## BaAg2HfSe4 in I222
PBEsol results
remark: doubtful
effective mass of electrons: 0.60 mₑ

## ordered Cs₀.₅Rb₀.₅AuS₂ in P4/m, #83
HLE17 results
effective mass of electrons: 0.81 mₑ